Simulation summary

| Formula | Symmetry | Functional | Remark | Alloy formation enthalpy from the C2 parent compounds Au4N3Cl3 and Au4N3Br3 [meV per atom] |
|---|---|---|---|---|
| monoclinic Au4 Br2 Cl1 N3 | No. 5 | GGA-PBE | doubtful: the cell and its end members may not have kept one structure | 5.914 |